[r2SCAN+rVV10 with HSE06 band edges] platinum(110)/silver hexafluoroantimonate (110) interface (remark: this method failed a lab check: a barrier's change between two metals on one substrate): electron barrier = 2.24 eV, hole barrier = 1.10 eV
[r2SCAN+rVV10 with HSE06 band edges] P63/mmc Zr(0001) on Fm-3m CaS(100) (remark: this method failed a lab check: a barrier's change between two metals on one substrate): electron barrier = 0.636 eV, hole barrier = 2.76 eV
[r2SCAN+rVV10 with HSE06 band edges] silver(100)/tetragonal lead titanate (100) interface (remark: this method failed a lab check: a barrier's change between two metals on one substrate): electron barrier = 0.433 eV, hole barrier = 2.42 eV
[r2SCAN+rVV10 with HSE06 band edges] gold(110)/1L-WS₂ (remark: this method failed a lab check: a barrier's change between two contacts, against spectra): electron barrier = 0.621 eV, hole barrier = 1.45 eV
[r2SCAN with HSE06 band edges] hafnium/In₂AsP(001) stack (remark: this method failed a lab check: a barrier's change between two contacts on one III–V crystal; this method failed a lab check: a barrier's change between two nitrides or other such compounds on Si or Ge): electron barrier = -0.112 eV, hole barrier = 0.863 eV
[r2SCAN+rVV10 with HSE06 band edges] SmRh(111)/aluminum antimonide (111)B interface, lattice match 2 (remark: this method failed a lab check: a barrier's change between two metals on one substrate; 4f levels left out): electron barrier = 0.981 eV, hole barrier = 0.573 eV
[r2SCAN+rVV10 with HSE06 band edges] Fm-3m Pd(110) on P21/m TiS3(001) (remark: this method failed a lab check: a barrier's change between two metals on one substrate): electron barrier = 0.309 eV, hole barrier = 0.777 eV
[r2SCAN+rVV10 with HSE06 band edges] osmium(0001)/zinc selenide (111)A interface (remark: this method failed a lab check: a barrier's change between two metals on one substrate): electron barrier = 1.46 eV, hole barrier = 0.877 eV
[r2SCAN+rVV10 with HSE06 band edges] iridium(111)/potassium bromide (110) (rock salt type) interface: electron barrier = 2.73 eV
[r2SCAN+rVV10 with HSE06 band edges] zirconium nitride (100)/cubic zinc sulfide (100) interface, lattice match 2 (remark: this method failed a lab check: a barrier's change between two metals on one substrate): electron barrier = 0.0739 eV, hole barrier = 3.33 eV
[r2SCAN+rVV10 with HSE06 band edges] nickel monoaluminide (111)/strontium metaantimonate (101̄1) interface (remark: this method failed a lab check: a barrier's change between two metals on one substrate): electron barrier = 1.08 eV, hole barrier = 3.77 eV
[r2SCAN+rVV10 with HSE06 band edges] indium(101)/strontium titanate (100) interface (remark: this method failed a lab check: a barrier's change between two metals on one substrate): electron barrier = 0.454 eV, hole barrier = 2.88 eV
[r2SCAN+rVV10 with HSE06 band edges] monoclinic molybdenum dioxide (100)/trigonal germanium dioxide (101̄0) interface (remark: this method failed a lab check: a barrier's change between two metals on one substrate): electron barrier = 0.872 eV, hole barrier = 4.56 eV
[r2SCAN+rVV10 with HSE06 band edges] tetragonal molybdenum dioxide (001)/rhombohedral alumina(011̄2) interface, lattice match 4 (remark: this method failed a lab check: a barrier's change between two metals on one substrate): electron barrier = 4.60 eV, hole barrier = 3.60 eV
[r2SCAN+rVV10 with HSE06 band edges] hexagonal lanthanum(0001)/zinc oxide (0001)A interface (remark: this method failed a lab check: a barrier's change between two metals on one substrate): electron barrier = 0.305 eV, hole barrier = 2.22 eV
[r2SCAN+rVV10 with HSE06 band edges] niobium disulfide/1L-ZrSe₂ (remark: this method failed a lab check: a barrier's change between two contacts, against spectra): electron barrier = 1.03 eV, hole barrier = 0.0142 eV